monoclinic MoCrSi2 (molybdenum chromium silicide) (P21, no. 4)
functional: PBEsol
N(E) within ~0.2 eV of EF: 0.891 states/eV per atom

anatase TiO2 (I41/amd), -3% biaxial strain in the (100) plane, other dimensions held
functional: r2SCAN
lowest optical-branch frequency at the BZ center (negative for an imaginary mode): 118.1 cm-1

trigonal Ag3Cu4Al3 intermetallic (P3m1, no. 156)
functional: PET-MAD-S 1.6 (machine-learned potential)
bulk elastic modulus: 107 GPa

BiNb2SbS4 (P-3m1)
functional: LDA
N(E) within ~0.2 eV of EF: 0.245 states/eV per atom

ilmenite-type LN
functional: HSE06@PBE
theoretical min. direct gap: 5.910 eV
experiment: LiNbO3 (R3c): smallest direct gap 4.0 eV (single crystal, 298 K, direct transition)

In2Al3P3As2 (R3m), +0.8% biaxial strain in the (0001) plane
functional: RPBE
harmonic mean of the directional hole effective masses: 0.219 m₀
elastic strain energy: 1.364 meV per atom
average in-plane stress (tensile positive): 1.089 GPa

orthorhombic MnFePtPd intermetallic (Pmmm, no. 47)
functional: PBEsol
remark: doubtful: the average over energy may be far from the value at the Fermi level itself, and can even change the other way
N(E) within ~0.4 eV of EF: 0.823 states/eV per atom

tetragonal ordered Hf0.25Zr0.75O2 (P-42m, no. 111)
functional: GW (G0W0@PBE)
theoretical band-gap energy: 5.70 eV